Calculated properties

pristine W(110) after an uptake of 10.6 H atoms nm⁻², recoil ejection of W from the surface, outward normal kick of 11.64 eV, W site with 10 W-W and 3 W-H bonds to the surface, 1.06 Å down from the uppermost atom, 0.85 nm² surface cell at 0 K, one trajectory / r2SCAN molecular dynamics / restoring force F acting on the recoiling W atom at 161.51 fs: 1.11 eV/Å / restoring force F acting on the recoiling W atom at 208.18 fs: 0.56 eV/Å / restoring force F acting on the recoiling W atom at 261.05 fs: 0.24 eV/Å